Simulation summary

According to PW91, HfTiGe2Si2 (F222, orthorhombic) has a near-Fermi-level density of states (DOS, window half-width ≈ 0.2 eV) of 0.359 states/eV per atom.

According to PBE+U, Gd12Ni6Pb (Im-3, cubic) has an a-axis lattice constant of 9.883 Å.

According to MACE-MPA-0 (machine-learned potential), Cu3Rh (R-3m, rhombohedral) has a ΔE_f of 0.0 eV per atom.

At the GGA-PBEsol level, Cu2CoSnS4 (Fmm2, orthorhombic) (+1% [010] uniaxial strain) shows a first-shell Co bond distance (max.) of 2.212 Å and a mean ε_trans of -0.345 %.